bare TiN(100), C atom (bonded to 3 H and C) of intact adsorbed HexSH, coverage 0.86 per nm²
functional: PBEsol ΔSCF on r²SCAN+rVV10 geometries
remark: its lab check passed, but had no case like this; the hole is probably overscreened in this small cell
BE(C 1s) relative to the Fermi edge with single-line experimental calibration: 286.00 eV

monoclinic HfO2 (space group P21/c), interstitial Fe, charge +3, 3 unpaired electrons, no free-carrier scattering, 1e20 defects/cm³, averaged over directions
functional: r²SCAN + T-matrix and Boltzmann transport
remark: this method missed its lab check on dopants that give free carriers; the defect's scattering is probably a little low; leaves out scattering by the defect's spin or reorientation; the host's anharmonic force constants fit less well than usual
lattice thermal conductivity κ$_L$ at 300 K for a boundary mean free path of 20 nm: 4.48 W/(m·K)
lattice thermal conductivity κ$_L$ at 300 K for a boundary mean free path of 100 nm: 6.61 W/(m·K)
lattice thermal conductivity κ$_L$ at 300 K for a boundary mean free path of 1000 nm: 9.06 W/(m·K)